Simulation summary

Formula & Case & Method & Remark & Result \\
\hline
the reaction HCHO* → CH2* + O* on Ir(111) precovered with 7.8 CO per nm² & 1.03 nm² cell & RPBE//rev-vdW-DF2 & not checked against measurements; the layer rearranges into a higher form than its reference, and a lower one may exist & reaction energy with each species adsorbed separately 0.27 eV \\
α-cristobalite SiO2(101) with 4.9 single silanols per nm² & reaction O-InMe2* + MeNH2 → O-InMe(NHMe)* + CH4 (co-reactant's ligand exchange; following O-H* + InMe3 → O-InMe2* + CH4; the grafted In is bonded to one O and one OH of the surface), 1.63 nm² cell & rev-vdW-DF2//r2SCAN+rVV10 & not checked against measurements & ΔE from infinitely separated reactants to infinitely separated products for the best of the sites tested -0.62 eV \\
transfer of CH₃ from Al(acac)(CH₃)* to the surface, forming Al(acac)* and CH₃*, on Pt(111) & acac: acetylacetonate & r2SCAN+rVV10//rev-vdW-DF2 & this method puts whole depositions too far uphill & reaction energy with each species adsorbed separately -0.27 eV \\
reaction N2H4* → 2 NH2* on Ru(0001) precovered with 1.3 cod per nm² & 1.59 nm² cell, cod: 1,5-cyclooctadiene & optB88-vdW//rev-vdW-DF2 & not checked against measurements & reaction energy with each species adsorbed separately -1.88 eV \\
hydroxylated monoclinic HfO2(-111), with 2.3 terminal OH and 2.3 bridging OH per nm² & reaction O-H* + O-Hf(OtBu)3* → (O)2Hf(OtBu)2* + tBuOH (later ligand exchange; following O-H* + Hf(OtBu)4 → O-Hf(OtBu)3* + tBuOH; the grafted Hf is bonded to two O of the surface), 1.31 nm² cell & HSE06-D3(BJ)//r2SCAN+rVV10 & not checked against measurements & ΔE_rxn (separated products, best site found) 1.92 eV \\
the reaction CHCN* → CH* + CN* on Co/Si-terminated CoSi2(110) & - & r2SCAN+rVV10//rev-vdW-DF2 & not checked against measurements & reaction energy with each species adsorbed separately 0.13 eV \\
reaction Al(CH3CH(CH2)CH3)F2* → Al(CH3CH(CH2)CH3)F* + F* on Al-terminated D023-ZrAl3(110) & - & rev-vdW-DF2 & this method puts whole depositions too far uphill & reaction energy with each species adsorbed separately 0.25 eV \\
elementary step Ni(C₂H₅)Cl* + * → Ni(C₂H₄)Cl* + H* on NiAl(100) with Al termination & - & RPBE//rev-vdW-DF2 & this method puts whole depositions too far uphill & reaction energy with each species adsorbed separately -0.19 eV \\
reaction CH* → C* + H* on Ni-terminated δ-Ni2Si(100) (axes b < a < c) precovered with 13.4 Si per nm² & slab cell with a surface area of 1.05 nm² & optB88-vdW//rev-vdW-DF2 & not checked against measurements; the surface itself rearranges & reaction energy with each species adsorbed separately 0.55 eV \\
a-La₂Si₂O₇ & reaction Si-O + NH3 → Si-NH2 + H-O of one molecule with one Si-O bond, arithmetic mean across 2 typical bonds & PBE0-D3(BJ) on r2SCAN+rVV10 geometries & the same calculation in r2SCAN+rVV10 missed its lab check on reaction energies; a learned potential made the glass; the search is unsure in glasses with a metal; at some sites the attacked bond doesn't fully break; at some sites it includes a lasting rearrangement of the glass & reaction energy relative to the gas-phase molecule and the pristine glass (negative = exothermic) 1.07 eV \\
the reaction NH3* + F* → NH2* + HF* on Mo(321) precovered with 10.8 F per nm² & 1.11 nm² cell & rev-vdW-DF2 & not checked against measurements & reaction energy with each species adsorbed separately 0.55 eV \\
reaction Rh(EtCp)(cod)* + H* → Rh(cod)* + EtCpH* on Rh(100) & EtCpH: 1-ethylcyclopentadiene, cod: 1,5-cyclooctadiene & r2SCAN+rVV10//rev-vdW-DF2 & this method puts whole depositions too far uphill; an adsorbed state has a lower form, perhaps behind a barrier & reaction energy with each species adsorbed separately -1.89 eV \\
NiCl₂* + Si* → NiCl* + SiCl* at the Si-terminated (111) facet of NiSi₂ with 15.6 Si per nm² already preadsorbed & slab cell with a surface area of 1.15 nm² & rev-vdW-DF2 & this method puts whole depositions too far uphill; an adsorbed state may be short-lived; it may split as it lands; the surface itself rearranges & reaction energy with each species adsorbed separately -0.53 eV \\
Ge(111) with a monolayer of H (one on each outermost Ge atom) & etch step (*Ge)GeHF2 → *GeF + GeHF(g) (GeHF leaving), A_cell = 1.25 nm² & HSE06-D3(BJ)//r2SCAN+rVV10 & r2SCAN+rVV10 missed its lab check on desorption & reaction energy ΔE with the products at infinite separation 2.06 eV \\
the reaction Si3H8* → SiH3SiH2SiH2* + H* on Co/Si-terminated CoSi(100) precovered with 2.6 acac per nm² & 1.56 nm² cell, acac: acetylacetonate & RPBE//rev-vdW-DF2 & not checked against measurements; an adsorbate has partly split; it may split as it lands & reaction energy with each species adsorbed separately 0.45 eV \\
amorphous GeS2 & reaction Ge-S + NH3 → Ge-NH2 + H-S of one molecule with one Ge-S bond, at one 2.22 Å bond picked as typical, with the attacked Ge bonded to 4 S, and the leaving S to 2 Ge at an angle of 100° to the bond & rev-vdW-DF2 on r2SCAN+rVV10 geometries & the same calculation in r2SCAN+rVV10 missed its lab check on reaction energies; a learned potential made the glass; other bonds change too & reaction energy relative to the gas-phase molecule and the pristine glass (negative = exothermic) 0.78 eV \\
elementary step *CH₂N → *CH₂ + *N on tetragonal-phase MoSi₂(110) with mixed Mo/Si termination & - & RPBE//rev-vdW-DF2 & not checked against measurements & reaction energy with each species adsorbed separately -0.31 eV \\
the reaction SiH3N(C(CH3)(NCH3))(CH3)* → Me-amd* + SiH3* on Ni/Si-terminated NiSi(010) (axes b < a < c) & Me-amd: N,N'-dimethylacetamidinate & optB88-vdW//rev-vdW-DF2 & not checked against measurements; a pose with a barely broken bond is lower & reaction energy with each species adsorbed separately -0.92 eV \\
AlH₂I(ads) → AlH₂(ads) + I(ads) on Al/Cu-terminated η2-CuAl(001) in the b < c < a axis setting & - & rev-vdW-DF2 & this method puts whole depositions too far uphill & reaction energy with each species adsorbed separately -0.13 eV \\
reaction HfH(NH2)CpCl* → HfH(NH2)(Cp)* + Cl* on Hf/N-terminated HfN(100) & - & rev-vdW-DF2 & this method puts whole depositions too far uphill & reaction energy with each species adsorbed separately 0.31 eV \\
surface reaction AlH₃Cl* + Cu* → AlH₂Cl* + CuH* on θ-CuAl₂(101) with a mixed Al/Cu surface termination & - & optB88-vdW//rev-vdW-DF2 & this method puts whole depositions too far uphill & reaction energy with each species adsorbed separately -0.19 eV \\
reaction Al(EtCp)(CH3)2* → Al(CH3)2* + (EtCp)* on Al-terminated Ni2Al3(10-11) & - & rev-vdW-DF2 & this method puts whole depositions too far uphill; an adsorbate's ring lies on the surface, and has nearly left its metal & reaction energy with each species adsorbed separately -0.48 eV \\
borosilicate glass (Si₃₀B₈O₇₂ model, Si:B = 15:4) & reaction Si-O + H2 → Si-H + H-O of one molecule with one Si-O bond, arithmetic mean across 3 typical bonds & r2SCAN+rVV10 & this method missed its lab check on reaction energies; the glass is a bond-switching model & reaction energy relative to the gas-phase molecule and the pristine glass (negative = exothermic) 1.39 eV \\
cyclo[CH₂CH₂CH₂CH₂CH]* + * → cyclo[CH₂CH₂CH₂CHCH]* + H* on RuAl(110) (Al/Ru-terminated) & - & optB88-vdW//rev-vdW-DF2 & not checked against measurements & reaction energy with each species adsorbed separately -0.44 eV \\
SnF4(001) & ligand transfer F* + BCl3 → Cl* + BFCl2, which hands Cl to a top Sn atom (originally bonded to 6 F; already with 1 Cl in place of as many F), 1.65 nm² cell & r2SCAN+rVV10 & not checked against measurements; the product has a lower form & reaction energy from the separated reactants to the separated products 1.07 eV; desorption energy of the volatile product 0.72 eV \\
the reaction CH2C* → CH2* + C* on Si/Ti-terminated Ti5Si3(0001) & - & rev-vdW-DF2 & not checked against measurements; the program warned about an electronic state; an adsorbed atom has sunk below the surface & reaction energy with each species adsorbed separately -2.53 eV \\
reaction Ta(HN(CH3)2)(N(CH3)2)3N* → Ta(N(CH3)2)3N* + HN(CH3)2* on N-terminated ε-TaN(10-11) & - & RPBE//rev-vdW-DF2 & this method puts whole depositions too far uphill & reaction energy with each species adsorbed separately -2.27 eV \\
a-SiOₓ (x = 1.75, Si₄₀O₇₀ model) & reaction Si-O + H2 → Si-H + H-O of one molecule with one Si-O bond, arithmetic mean across 3 typical bonds & rev-vdW-DF2 on r2SCAN+rVV10 geometries & the same calculation in r2SCAN+rVV10 missed its lab check on reaction energies; the glass is a bond-switching model & reaction energy relative to the gas-phase molecule and the pristine glass (negative = exothermic) 1.67 eV \\
fluorinated bixbyite Y2O3(111), with 3.1 F per nm² & ligand transfer F* + AlCl(CH3)2 → CH3* + AlFCl(CH3), which hands CH3 to a top Y atom (originally bonded to 3 O and 3 F), 1.94 nm² cell & ωB97M-V//r2SCAN+rVV10 & not checked against measurements; the ligand ends on another atom & reaction energy from the separated reactants to the separated products 0.89 eV \\
reaction Ti(CH3CH(CH3)O)* → Ti(CH3C(CH3)O)* + H* on Si/Ti-terminated C54-TiSi2(131) (axes a < b < c) & - & rev-vdW-DF2 & this method puts whole depositions too far uphill & reaction energy with each species adsorbed separately 0.39 eV \\
CH₄* → CH₃* + H* on Al/Co-terminated CoAl(110) with 6.6 preadsorbed Al(CH₃) per nm² & slab cell with a surface area of 0.91 nm² & optB88-vdW//rev-vdW-DF2 & not checked against measurements; the layer rearranges into a higher form than its reference, and a lower one may exist & reaction energy with each species adsorbed separately 0.88 eV \\
Si₃H₈* → SiH₃SiH₂* + SiH₃* on silicon-terminated tetragonal WSi₂(112) with 12.9 preadsorbed O/nm² & slab cell with a surface area of 1.24 nm² & RPBE//rev-vdW-DF2 & not checked against measurements; the surface itself rearranges; it may split as it lands; may include a further rebuilding of the surface & reaction energy with each species adsorbed separately 0.38 eV \\